Computed values

crystal & symmetry & method & net spin moment [Bohr magnetons per atom] \\
\hline
cubic Ti$_6$Ga$_2$C & No. 225 & r2SCAN & 0.33 \\
orthorhombic NaCuO$_2$ & No. 63 & r2SCAN+U & 0.00 \\
LaMg2Ni9 & R-3m & r2SCAN & 0.27 \\
AgHg2GaSe4 & I-42m & r2SCANh & 0.00 \\
cubic MnFe$_7$ & No. 225 & r2SCAN & 2.93 \\
tetragonal TiGeO$_4$ & No. 113 & r2SCAN & 0.00 \\
hexagonal FeCo$_3$Ni$_3$ & No. 176 & r2SCAN & 1.45 \\
orthorhombic Y$_3$RuO$_7$ & No. 38 & r2SCAN & 0.00 \\